Calculated properties

Q: What does GGA-PBE give for B20 NiSi [P213] (+3% uniaxial strain along [110])?
A: The theoretical density is 6.215 g/cm^3, the ⟨d_NN⟩ is 2.362 angstrom, the shortest Si–X distance (X in the first shell) is 2.356 angstrom, the maximum first-shell bond length around silicon is 2.474 angstrom and the avg. transverse strain ε_T is -1.196 %.
Measurements on unstrained NiSi (B31 (MnP type), Pnma) find a density of 5.86 g/cm³.

Q: What does LDA give for Nb2O5 [Pmmn]?
A: The heat of formation is -3.0 eV per atom.
Experiment gives Nb2O5 (phase not stated) a formation enthalpy of -1900.8 kJ/mol (298 K).

Task: estimate the GGA-PBE result for zinc-blende CdS [F-43m] (+2% uniaxial strain along [001]).
Answer: calculated E_gap 1.1 eV
In the lab, unstrained CdS (sphalerite, F-43m) shows a band gap of 2.42 eV (298 K).

Q: What does r2SCAN0 give for AlIn4BN6 [P3m1]?
A: The calculated minimum direct band gap is 2.029 eV.

Task: estimate the LDA result for MgGeO2 [C2/m] (at 10 GPa).
Answer: calculated E_gap 2.1 eV

Q: What does SevenNet-0 (machine-learned potential) give for Fe2Co2Ni [R3m]?
A: The elastic modulus C44 is 44.14 GPa.

Q: What does r²SCAN give for HfZrPb2O6 [Pmm2] (biaxially strained by +2% in the (001) plane, cell otherwise fixed) (remark: doubtful)?
A: The hole eff. mass (directional harmonic avg.) is 0.665 m₀.

Q: What does PET-OMat-S (machine-learned potential) give for VNb3C2 [P3m1] (+2.4% [0001]/[11-20] shear strain)?
A: The lowest zone-centre optic mode frequency (negative when imaginary) is 43.21 cm-1.